Simulation summary

crystal & space group & system & functional & wavenumber of the lowest-lying optical phonon at the Brillouin zone centre (negative if imaginary) [cm⁻¹] \\
\hline
Ti$_3$NiTe$_6$ & R$\bar{3}$ & - & HSE & 75.87 \\
C$_{26}$H$_{18}$Se$_2$ & P$\bar{1}$ & at 1 GPa & rVV10 & 36.68 \\